Simulation summary

Crystal, Space group, System, Theory, Remark, Result
CaNiAl intermetallic, -, "(010) film, about 8 Å thick (on the ordered crystal's own axes), with Pd for the outermost Ni", HSE06, -, density of states N(E) averaged over approximately EF ± 0.2 eV 0.303 states/eV per atom
Ti5Nb, Amm2, "(010) surface, 9.8 Å film", PBEsol, -, density of states N(E) averaged over approximately EF ± 0.2 eV 1.539 states/eV per atom
Zr3Zn4In2, C2/m, "(010) surface, 4.4 Å film", r2SCAN, -, density of states N(E) averaged over approximately EF ± 0.2 eV 0.971 states/eV per atom
Cu5Sn intermetallic, Cmmm, "(100) surface, 5.7 Å film", WC, -, density of states N(E) averaged over approximately EF ± 0.2 eV 0.343 states/eV per atom
CaZnGa3 intermetallic, -, "(100) film, about 8 Å thick, with Eu for the outermost Ca", PBEsol, doubtful, density of states N(E) averaged over approximately EF ± 0.2 eV 0.804 states/eV per atom
CaCu4Zn2, I4/mmm, "(101) surface, 3.9 Å film", PBEsol, "doubtful: the k-mesh, or the interpolation on it, may be too coarse", density of states N(E) averaged over approximately EF ± 0.2 eV 0.351 states/eV per atom
chromium diphosphide, C2/m, -, r2SCAN+rVV10, -, density of states N(E) averaged over approximately EF ± 0.2 eV 0.209 states/eV per atom
ScNiC2 (scandium nickel carbide), -, "(100) film, about 8 Å thick, with Cu for the outermost Ni", LDA, -, density of states N(E) averaged over approximately EF ± 0.2 eV 0.596 states/eV per atom; max. atomic spin moment ms 0.000 Bohr magnetons
ruthenium monoboride(100), Immm, 4.3 Å film, r2SCAN+SOC, -, density of states N(E) averaged over approximately EF ± 0.2 eV 0.591 states/eV per atom
SrIrSi (strontium iridium silicide), P213, "(001) surface, 9.7 Å film", r2SCAN+D3(BJ), -, density of states N(E) averaged over approximately EF ± 0.2 eV 0.385 states/eV per atom
TiPd intermetallic, -, "(100) film, about 11 Å thick, with Au for the outermost Pd", r2SCAN, -, density of states N(E) averaged over approximately EF ± 0.2 eV 1.213 states/eV per atom
TiTaMo2 intermetallic, Cmcm, "(001) surface, 9.0 Å film", r2SCAN+SOC, -, density of states N(E) averaged over approximately EF ± 0.2 eV 0.967 states/eV per atom
RhNi4 intermetallic, I4/mmm, "(110) surface, 5.4 Å film", HSE06, "doubtful: the run may have ended in a false, metastable or unconverged electronic or spin state", density of states N(E) averaged over approximately EF ± 0.2 eV 0.231 states/eV per atom; spin polarization near the Fermi level -10.82 %; max. atomic spin moment ms 1.253 Bohr magnetons
Au8In, C2/m, "(100) surface, 4.3 Å film", HSE06, doubtful, density of states N(E) averaged over approximately EF ± 0.2 eV 0.224 states/eV per atom
YIn6, P4/nbm, "(101) surface, 7.7 Å film", PBEsol, -, density of states N(E) averaged over approximately EF ± 0.2 eV 0.540 states/eV per atom
Y3Ni2Si2 (yttrium nickel silicide), Immm, "(010) surface, 6.1 Å film", r2SCAN, -, density of states N(E) averaged over approximately EF ± 0.2 eV 1.028 states/eV per atom
ZrAg4 intermetallic, -, "(110) film, about 14 Å thick ({210} on the underlying cubic axes), with Cu for the outermost Ag", r2SCAN, -, density of states N(E) averaged over approximately EF ± 0.2 eV 0.440 states/eV per atom
WIrRh intermetallic, P21/m, -, r2SCAN+SOC, -, density of states N(E) averaged over approximately EF ± 0.2 eV 0.619 states/eV per atom
HfIrCuAl intermetallic, F-43m, -, PBEsol, -, density of states N(E) averaged over approximately EF ± 0.2 eV 0.598 states/eV per atom; average vF 4.151 10⁵ m/s; Hill-averaged shear modulus GH 40.88 GPa; VRH Young's modulus 114.3 GPa; stiffness matrix element C11 216.7 GPa; stiffness matrix element C12 172.8 GPa
BaCoNiP2 (barium cobalt nickel phosphide), -, "(100) film, about 8 Å thick", PBEsol, doubtful, density of states N(E) averaged over approximately EF ± 0.2 eV 0.615 states/eV per atom
Ba8Sr6Ir intermetallic, R-3, "(11-20) surface, 11.4 Å film", HSE06, -, density of states N(E) averaged over approximately EF ± 0.2 eV 0.970 states/eV per atom
Cu2Al intermetallic, P-3m1, "(10-10) surface, 7.1 Å film", LDA, "doubtful: the cells may differ in a second way, such as a distortion that only some of them made, so their differences needn't come from the stated change", density of states N(E) averaged over approximately EF ± 0.2 eV 0.289 states/eV per atom
Y3Au2Zn3 intermetallic, Cmcm, "(110) surface, 8.1 Å film", HSE12, -, density of states N(E) averaged over approximately EF ± 0.2 eV 0.535 states/eV per atom
LiYCu2P2, P-3m1, -, r2SCAN+rVV10, -, density of states N(E) averaged over approximately EF ± 0.2 eV 0.059 states/eV per atom
Sc4FeBi intermetallic, C2/c, "(001) surface, 10.3 Å film", r2SCAN+SOC, -, density of states N(E) averaged over approximately EF ± 0.2 eV 0.894 states/eV per atom
Nb2CuC (niobium copper carbide), P63/mmc, "(11-20) surface, 4.7 Å film", r2SCAN, -, density of states N(E) averaged over approximately EF ± 0.2 eV 0.750 states/eV per atom
Mn4AuC2As(11-20), P-6m2, 4.4 Å film, HSE06, -, density of states N(E) averaged over approximately EF ± 0.2 eV 0.290 states/eV per atom; spin polarization near the Fermi level 28.61 %; max. atomic spin moment ms 3.662 Bohr magnetons
Sc3AsS2(10-10), P-3m1, 6.4 Å film, PBEsol, -, density of states N(E) averaged over approximately EF ± 0.2 eV 0.573 states/eV per atom
Sc5RhAg4, P4/mmm, "(101) surface, 6.5 Å film", r2SCAN, doubtful, density of states N(E) averaged over approximately EF ± 0.2 eV 0.818 states/eV per atom
V10Mn intermetallic, C2/m, "(100) surface, 6.9 Å film", LDA, -, density of states N(E) averaged over approximately EF ± 0.2 eV 1.337 states/eV per atom
Ca3Pt2In3, P-62m, -, r2SCAN, -, density of states N(E) averaged over approximately EF ± 0.2 eV 0.534 states/eV per atom
La3CSb(10-10), P63/mmc, 6.0 Å film, PBEsol, -, density of states N(E) averaged over approximately EF ± 0.2 eV 1.215 states/eV per atom